Calculated properties

α-cristobalite SiO2(101) at a single-silanol coverage of 4.9 groups/nm², etch step (*O)2SiF2 + HCl(g) + NH3(g) → (*O)SiClF2 + *OH + NH3(g) (HCl breaking the Si-O back bond, with NH3 as the proton's relay; once the site has reacted with 1 HF), simulation box with 1.63 nm² in-plane area / r2SCAN+rVV10 (remark: a proton is already shared or passed in the adsorbed state) / zero-point contribution to the pre-reaction co-adsorption energy of the two molecules 0.29 eV
β-Si3N4(0001) with 6.0 NH2 and 6.0 NH per nm², reaction N-AlCl2* + NH3 + NH3 → N-AlCl(NH2)* + NH3·HCl (co-reactant's ligand exchange; following N-H* + AlCl3 → N-AlCl2* + HCl; the grafted Al is bonded to one N and two NH2 of the surface), 1.50 nm² cell / r2SCAN+rVV10 / zero-point correction to the co-adsorption energy of both molecules before reaction 0.16 eV